With HSE, we obtain for a neutral C vacancy in MgB2C2 (Pnnm) (60-atom cell, from the pure elements) (remark: doubtful: it includes the strain energy of another functional's geometry) a defect formation energy of 4.9 eV.
With HSE, we obtain for a neutral vacancy on the Y sublattice (V<sub>Y</sub>) (site 2 of 2) in Y<sub>2</sub>Au<sub>2</sub>Sn (#136) (40-atom simulation cell, with respect to the elemental phases) (remark: doubtful: it includes the strain energy of another functional's geometry) a defect formation energy of 3.2 eV.
With PET-OMAD-S (machine-learned potential), we obtain for a neutral Zn-on-B antisite in LaIr2Zn2B (P4/mmm) (24-atom cell, from the pure elements) a defect formation energy of 1.8 eV.
With r²SCAN, we obtain for a neutral Sb vacancy (site 3 of 3) in Ca2RhNi3Sb4 (P-4m2) (30-atom cell, from the pure elements) a defect formation energy of 3.2 eV.